Calculated properties

At the TASK level, N on O's site near the interface of amorphous HfO2 on amorphous InGaZn4O7 (1.9 Å into the amorphous InGaZn4O7 from interface 2, at a site bonded to 1 Ga + 1 In + 2 Zn) (remark: one site in one model; shallow levels aren't counted; a nearby site is lower; a lower state of another sort isn't counted; includes a wider rearrangement of the stack; a more oxidized form may be more stable) shows an equilibrium charge state for EF = E_VBM of a-InGaZn₄O₇ of 5 e and an equilibrium defect charge in the n-type limit, EF = EC of amorphous InGaZn₄O₇ of -1 e.